Calculated properties

- WO2 [R3m, rhombohedral]: rev-vdW-DF2 formation energy -2.07 eV per atom [experimental value: WO2 (P21/c): formation enthalpy -589.5 kJ/mol (298.15 K)]